Computed values

MnGaSn (I4mm, no. 107), +0.5% isotropic strain within the (001) plane
functional: DFT-HSE06
mean atomic volume: 20 Å^3/atom

CuCNTe (R3m, no. 160)
functional: DFT-r2SCAN
elastic constant C$_{13}$: 21.45 GPa
elastic constant C$_{33}$: 156.8 GPa
elastic constant C$_{44}$: 7.12 GPa
ν$_{VRH}$: 0.341
polycrystalline longitudinal sound velocity: 3.897 km/s
polycrystalline transverse sound velocity: 1.912 km/s

InGa$_{5}$Sb$_{6}$ (P3m1, no. 156)
functional: DFT-r2SCAN
mean atomic volume: 30 Å^3/atom

Sr$_{2}$SiO$_{4}$ (I4/mmm, no. 139)
functional: DFT-r2SCAN
static dielectric constant: 17